{"compound": "N3Ta2Ti", "space_group": "I4/mmm", "system": "(001) slab, 6.5 Å thick", "method": "DFT (PBEsol)", "near-Fermi-level density of states (DOS, window half-width ≈ 0.2 eV) [states/eV per atom]": 0.624}
{"compound": "MoN3Nb2", "space_group": "P-6m2", "system": "neutral missing niobium atom, 24-atom host supercell", "method": "DFT (PBEsol)", "remark": "doubtful", "near-Fermi-level density of states (DOS, window half-width ≈ 0.4 eV) [states/eV per atom]": 0.353}
{"compound": "InSbTe3", "space_group": "R3m", "system": "ultrathin sheet, 1 layer thick", "method": "DFT-LDA", "remark": "doubtful", "EA [eV]": 4.58}
{"compound": "S3Se3Te2W4", "space_group": "P3m1", "system": "chlorine substitutional on tellurium (site 1 of 2), 1 in every 6 substituted", "method": "vdW-DF-cx", "remark": "doubtful", "total spin moment ms of the cell [μ_B]": 0.004, "maximum local spin moment [μ_B]": 0.001}
{"compound": "CoPt", "space_group": "Pmma", "system": "(001) slab, 18.2 Å thick", "method": "MACE-MPA-0 (machine-learned potential)", "surface energy [J m⁻²]": 1.77}
{"compound": "AlGa2N3", "space_group": "P3m1", "method": "DFT (PBEsol)", "cell length a [Å]": 3.154, "c [Å]": 7.725}
{"compound": "rhombohedral B2Mo", "system": "carbon substitutional on boron (site 1 of 2), 1 in every 16 substituted", "method": "DFT (PBEsol)", "near-Fermi-level density of states (DOS, window half-width ≈ 0.4 eV) [states/eV per atom]": 0.287}
{"compound": "BiGeSbTe4", "space_group": "R3m", "system": "ultrathin sheet, 1 layer thick", "method": "rev-vdW-DF2", "EA [eV]": 4.33}
{"compound": "rock salt FLi", "system": "(110) slab, 7.2 Å thick", "method": "HSE06@PBE", "IP [eV]": 8.91, "observed": "FLi (Fm-3m): ionisation energy 12 eV (photoemission threshold, Eg + Ea)"}
{"compound": "Al8As5P3", "space_group": "Cm", "system": "selenium substitutional on arsenic (site 3 of 5), 1 in every 10 substituted", "method": "LAK", "remark": "doubtful", "total spin moment ms of the cell [μ_B]": 0.340, "maximum local spin moment [μ_B]": 0.008}
{"compound": "BrMg2P", "space_group": "R3m", "system": "germanium substitutional on phosphorus, 1 in every 7 substituted", "method": "DFT (PBE)", "total spin moment ms of the cell [μ_B]": 1, "maximum local spin moment [μ_B]": 0.219}
{"compound": "InGaTe2", "space_group": "R-3m", "method": "DFT-LDA", "cell length a [Å]": 4.175, "c [Å]": 20.55}
{"compound": "BeZr5", "space_group": "R32", "method": "DFT (PBE)", "volume per atom [Å^3/atom]": 21.1}
{"compound": "TiSnSe4", "space_group": "C2/m", "system": "sheet, 2 layers", "method": "PBE+D3(BJ)", "near-Fermi-level density of states (DOS, window half-width ≈ 0.2 eV) [states/eV per atom]": 0.219}
{"compound": "GeN2OSi", "space_group": "P21", "system": "sulfur substitutional on nitrogen (next to 1 Ge and 2 Si), S doping level: 25%", "method": "PBE+rVV10L", "total spin moment ms of the cell [μ_B]": 0.989, "maximum local spin moment [μ_B]": 0.277}
{"compound": "GeO4Sn", "space_group": "Cmmm", "system": "neutral germanium on the tin site, vs. pure elements, 24 atoms/cell", "method": "DFT (PBEsol)", "E_f [eV]": 0.09}
{"compound": "Ga5Al3N8", "space_group": "P3m1", "system": "neutral Al-on-Ga antisite (site 5 of 5), 48-atom cell, from the pure elements", "method": "DFT (r2SCAN)", "E_f [eV]": -1.97}
{"compound": "AlKTe2", "space_group": "I4/mcm", "system": "germanium substitutional on aluminum, -2% biaxial strain in the (001) plane, 1/8 doping", "method": "PET-OMAD-S (machine-learned potential)", "substitutional energy [eV]": 1.36}
{"compound": "LuInTa2O8", "space_group": "P2", "method": "optB88-vdW", "CBM effective mass [m₀]": 1.91}
{"compound": "Tl2NiSnTe4", "space_group": "I-42m", "system": "(100) surface, 8.4 Å film", "method": "DFT (PBEsol)", "near-Fermi-level density of states (DOS, window half-width ≈ 0.2 eV) [states/eV per atom]": 0.771, "maximum local spin moment [μ_B]": 0.809}
{"compound": "AuSn2", "space_group": "Pbca", "system": "(100) slab, 6.9 Å thick", "method": "DFT (PBEsol)", "average nearest-neighbor distance [Å]": 2.720, "slab thickness d between the centres of the outermost atoms [Å]": 5.293, "shortest nearest-neighbor distance [Å]": 2.697}
{"compound": "zinc-blende InP", "space_group": "F-43m", "system": "(110) surface, 4.2 Å film", "method": "HSE06@PBE", "IP [eV]": 5.76, "observed": "ionisation energy 5.69 eV ((110) face, photothreshold)"}
{"compound": "Al4As2PSb", "space_group": "Pm", "method": "HSE06@PBE", "calculated bandgap [eV]": 1.39}
{"compound": "FeSn2", "space_group": "I4/mcm", "method": "DFT (r2SCAN)", "remark": "not the ground state", "calculated bandgap [eV]": 0.00}
{"compound": "C5Si4Sn", "space_group": "I-4m2", "system": "nitrogen substitutional on carbon (site 3 of 3), 1 in every 25 substituted", "method": "PET-OMat-S+D3(BJ) (machine-learned potential)", "substitutional energy [eV]": -1.41}
{"compound": "CoAg", "space_group": "P-6m2", "system": "(11-20) surface, 5.4 Å film", "method": "DFT (PBE)", "near-Fermi-level density of states (DOS, window half-width ≈ 0.2 eV) [states/eV per atom]": 1.050, "electron spin polarization in an energy window around EF [%]": -64.51, "maximum local spin moment [μ_B]": 1.822}
{"compound": "InLaPd2", "space_group": "P63/mmc", "system": "(10-10) slab, 4.0 Å thick", "method": "DFT (r2SCAN)", "WF [eV]": 3.15}
{"compound": "Li3LaPSb", "space_group": "P3m1", "method": "hybrid DFT (HSE06)", "calculated bandgap [eV]": 0.76}
{"compound": "Al4GaInN6", "space_group": "Cm", "method": "DFT (PBE)", "cell length a [Å]": 11.83, "length of lattice vector b [Å]": 3.206, "c [Å]": 7.613}
{"compound": "ZrVN2", "space_group": "R-3m", "system": "(10-10) surface, 4.5 Å film", "method": "DFT (r2SCAN)", "calculated bandgap [eV]": 0.00}
{"compound": "CsLiO4Te", "space_group": "I-4", "system": "(100) slab, 15.1 Å thick", "method": "HSE06@PBE", "IP [eV]": 8.12}
{"compound": "AlHf2NbO8", "space_group": "I-4", "method": "DFT (r2SCAN)", "formation energy from the elements [eV per atom]": -3.50}